Computed values

compound & space group & system & theory & remark & ⁷⁵As NQCC [MHz] & spin-up minus spin-down electron count in the atom's Voronoi cell [electrons] \\
\hline
zinc-blende GaAs & F-43m, No. 216 & gallium-site vacancy neighboring boron substituting for gallium (VGa–BGa), charge 0, spin 3/2, about Cs symmetry, nucleus: As with 1 B at 2.16 Å and 3 Ga at 2.49 Å, 3.47 Å from the atom with the most spin & PBEsol on HSE06 geometries & the ground state is unsure; not a gapped ground state in this method & 30.8 & 0.039 \\